Calculated properties

According to PET-MAD-S 1.6+D3(BJ) (machine-learned potential), Ag2ZnSnSTe3 (#8) ((001) in-plane biaxial strain of +2%, no out-of-plane cell relaxation) has a strain energy per atom of 6.914 meV/atom and an average in-plane stress (tensile positive) of 1.815 GPa.

At the EAM (force field) level, Co2NiCu (#11) (uniaxial strain ∥ [100]: +3%) shows a strain energy per atom of 5.453 meV/atom and a σ (uniaxial, tension positive) of 5.026 GPa.

At the r2SCAN+D3(BJ) level, Bi3SbSeTe5 (#6) (-0.5% (001) biaxial strain) shows a strain energy per atom of 0.388 meV/atom and an average in-plane stress (tensile positive) of -0.360 GPa.

At the DFT (PBEsol) level, D019 WCo3 (#194) (-1.2% (0001) biaxial strain) (remark: doubtful) shows a strain energy per atom of 6.857 meV/atom.

According to rigid-ion Morse (force field), Ba3ZrTi2O9 (#25) (+1% (010) biaxial strain) (remark: doubtful) has a strain energy per atom of 2.386 meV/atom and an average in-plane stress (tensile positive) of 2.788 GPa.

According to PET-MAD-S 1.6 (machine-learned potential), NbSi2O6 (P-31m) (+1.5% uniaxial strain along [0001]) has a strain energy per atom of 2.013 meV/atom and a σ (uniaxial, tension positive) of 4.647 GPa.

According to r2SCAN meta-GGA, NpNi2Si2 (#139) (+2.25% (110) biaxial strain) (remark: doubtful) has a strain energy per atom of -11.04 meV/atom and an average in-plane stress (tensile positive) of 3.403 GPa.

At the SOGGA level, CdHg2ZnTe4 (#82) (+0.8% (001) biaxial strain) shows a strain energy per atom of 0.530 meV/atom and an average in-plane stress (tensile positive) of 0.353 GPa.

According to Stillinger-Weber (force field), Zn4SSe3 (#38) (-1.5% [010] uniaxial strain, lateral dimensions fixed) has a strain energy per atom of 1.930 meV/atom and a σ (uniaxial, tension positive) of -1.917 GPa.

At the PET-MAD-S 1.6 (machine-learned potential) level, Na2HgSnS2Te2 (#42) (+1.5% [001] uniaxial strain, lateral dimensions fixed) shows a strain energy per atom of 0.834 meV/atom and a σ (uniaxial, tension positive) of 0.546 GPa.

According to MACE-MPA-0+D3(BJ) (machine-learned potential), beta-Ge3N4 (P63/m) (+3.6% shear strain between [1-100] and [11-20]) has a strain energy per atom of 2.367 meV/atom and a shear stress of 1.915 GPa.

At the PET-OMAD-S (machine-learned potential) level, HfZr3Sb2P2 (#156) (-1% (10-10) biaxial strain) shows a strain energy per atom of 2.610 meV/atom and an average in-plane stress (tensile positive) of -2.024 GPa.

At the DFT (PBEsol) level, Mg6SnSiNF (#216) (-2.4% [111] uniaxial strain, lateral dimensions fixed) shows a strain energy per atom of 4.030 meV/atom and a σ (uniaxial, tension positive) of -3.292 GPa.

According to GFN1-xTB (tight binding), Sn3Ge2 (#8) (strained +2.4% in shear between [100] and [010]) has a strain energy per atom of -0.441 meV/atom and a shear stress of -0.279 GPa.

At the DFT (PBEsol) level, Ba2Bi2O7 (#12) ((010) in-plane biaxial strain of -3.6%, no out-of-plane cell relaxation) shows a strain energy per atom of 25.58 meV/atom and an average in-plane stress (tensile positive) of -5.400 GPa.

At the PET-OMat-S (machine-learned potential) level, Co8Fe4AlSi3 (#221) (+1.5% (001) biaxial strain) shows a strain energy per atom of 2.984 meV/atom and an average in-plane stress (tensile positive) of 2.985 GPa.

At the rev-vdW-DF2 level, ZrSn2S4Se2 (#12) (+3% (001) biaxial strain) shows a strain energy per atom of 15.49 meV/atom and an average in-plane stress (tensile positive) of 3.168 GPa.

At the r2SCAN meta-GGA level, KBrCl6 (#12) (strained +4.5% in shear between [100] and [010]) shows a strain energy per atom of 0.446 meV/atom and a shear stress of 0.095 GPa.

According to rev-vdW-DF2, rhombohedral graphite (C) (R-3m) (+2.4% uniaxial strain along [1-100], other dimensions held) has a strain energy per atom of 15.80 meV/atom and a σ (uniaxial, tension positive) of 23.83 GPa.

At the MACE-MPA-0 (machine-learned potential) level, WPdNi2Ge2 (#99) (strained +2.25% in shear between [110] and [001]) shows a strain energy per atom of 1.030 meV/atom and a shear stress of 1.062 GPa.

According to MACE-MPA-0 (machine-learned potential), Na2ScInCl6 (#146) (uniaxial strain ∥ [1-100]: +0.75%) has a strain energy per atom of 0.073 meV/atom and a σ (uniaxial, tension positive) of 0.111 GPa.

According to DFT (PBEsol), Hf3ZrO8 (#115) (-3% (110) biaxial strain) has a strain energy per atom of 31.48 meV/atom and an average in-plane stress (tensile positive) of -16.23 GPa.

At the PET-OMAD-S+D3(BJ) (machine-learned potential) level, CdI2-type nickel dioxide (uniaxial strain ∥ [1-100]: -1.6%) shows a strain energy per atom of 2.368 meV/atom and a σ (uniaxial, tension positive) of -4.849 GPa.

At the PET-MAD-S 1.6 (machine-learned potential) level, Ca2TiRh3 (R-3m) (+3.6% biaxial strain in the (11-20) plane) shows a strain energy per atom of 28.48 meV/atom and an average in-plane stress (tensile positive) of 6.650 GPa.

According to PET-OMat-S (machine-learned potential), ScCoTiSi2 (#12) (+2% (100) biaxial strain) has a strain energy per atom of 9.171 meV/atom and an average in-plane stress (tensile positive) of 4.779 GPa.

At the PET-OMat-S (machine-learned potential) level, AcLaTl2Te3Se (#12) (+0.5% (001) biaxial strain) shows a strain energy per atom of 0.295 meV/atom and an average in-plane stress (tensile positive) of 0.233 GPa.

According to MACE-MPA-0+D3(BJ) (machine-learned potential), Cd3Zn2Se2Te3 (R3m) (+6.75% shear strain between [1-100] and [0001]) has a strain energy per atom of 4.779 meV/atom and a shear stress of 0.736 GPa.

At the MACE-MPA-0 (machine-learned potential) level, Y5Nb2O12 (#12) (+2% (001) biaxial strain) shows a strain energy per atom of 8.341 meV/atom and an average in-plane stress (tensile positive) of 4.708 GPa.

According to SevenNet-l3i5+D3(BJ) (machine-learned potential), LaFCl2 (#194) (-1.6% (0001) biaxial strain) has a strain energy per atom of 5.781 meV/atom and an average in-plane stress (tensile positive) of -2.510 GPa.

According to r2SCAN meta-GGA, Zr2InN (P63/mmc) (+1.6% biaxial strain in the (0001) plane) (remark: doubtful) has a strain energy per atom of 6.527 meV/atom.

According to PET-OMat-S (machine-learned potential), fct iron platinum (strained +3% in shear between [110] and [001]) has a strain energy per atom of 4.187 meV/atom and a shear stress of 3.201 GPa.

According to DFT (PBEsol), lead dioxide (PbO2) (#62) (+1.5% (010) biaxial strain) has a strain energy per atom of 2.838 meV/atom and an average in-plane stress (tensile positive) of 2.537 GPa.